DFT results

Calculations on Co5Al6 [Immm, no. 71] with DFT (r2SCAN) yield a formation enthalpy of -0.46 eV per atom.

With r²SCAN+U, we obtain for Li2Ni5MnO8 [Cmcm] a largest atomic magnetic moment of 2.68 Bohr magnetons, a μ_0M of 0.00 T and an energy of the lowest non-ferromagnetic order relative to the ferromagnetic state of -81 meV per magnetic atom.